Crystal & Space group & Case & Theory & Remark & Defect formation energy [eV] \\
\hline
TaRuCo$_2$ & P4/mmm, tetragonal & neutral ruthenium antisite on the tantalum site, pure-element reservoirs, 32-atom supercell & DFT (PBEsol) & - & 1.78 \\
Zn$_3$InAlO$_6$ & R3m, rhombohedral & neutral oxygen vacancy defect (site 4 of 6), pure-element reservoirs, 33-atom supercell & DFT (PBEsol) & - & 6.05 \\
GeSSe & - & neutral sulfur vacancy defect in a sheet, pure-element reservoirs, 36-atom supercell & DFT (PBE) & doubtful & 0.31 \\
Ag$_3$Cu$_2$In & P$\bar{6}$m2, hexagonal & neutral indium vacancy defect, pure-element reservoirs, 24-atom supercell & DFT (PBE) & - & -0.52 \\